Calculated properties

1. Pb4O2SBr2(010) surface (C2/m), 4.1 Å thin film: HISS ionization potential (IP) 5.97 eV
2. Ag2CuPTe4 (I-4), Au substituting for Cu, 1 in 4: r2SCAN0 computed widest gap in the density of states around EF 1.453 eV, computed electronic gap between occupied and empty levels 1.453 eV
3. Sc4AsSe4(110) surface (I4/m), 6.0 Å thin film: LDA (remark: doubtful: it includes the strain energy of another functional's geometry) surface energy 1.16 J m-2
4. xifengite (Fe5Si3), copper substituting for iron (8-fold site), on 1 of 20 sublattice sites: PBEsol ΔE_sub 1.01 eV
5. La2CrAl3 (P63/mmc), (10-10) surface, 14.8 Å film: PBEsol magnetic moment per atom 0.45 Bohr magnetons per atom
6. plutonium tribromide (Cmcm), cadmium substituting for plutonium, on 1 of 6 sublattice sites: r2SCAN-L total spin magnetic moment of the cell 24 μ_B, maximum local spin moment 4.905 μ_B
7. HfTi2Ga2(100) surface (P4/mbm), 14.4 Å thin film: HISS computed VBM–CBM gap 0.00 eV
8. LuB2C (Pbam), nitrogen substituting for carbon, on 1 of 8 sublattice sites: MS1 DOS near EF (about ±0.4 eV) 0.181 states/eV per atom
9. Sc2C (P-3m1), La substituting for Sc, 1 in 18: vdW-DF DOS near EF (about ±0.4 eV) 0.856 states/eV per atom
10. Cu7AuIn (Imm2): PET-MAD-S 1.6 (machine-learned potential) polycrystalline shear wave velocity 2.092 km/s, θD from elastic constants 295.1 K
11. Cs3Rb2I5(100) surface (C2/m), 7.6 Å thin film: HSE06 ionization potential (IP) 5.34 eV
12. Bi2InS4I (C2/m): PBEsol Hill shear modulus 18.07 GPa, aggregate Young's modulus Y (VRH) 43.94 GPa, Poisson's ratio (Hill) 0.216, polycrystalline P-wave velocity 2.846 km/s, polycrystalline shear wave velocity 1.714 km/s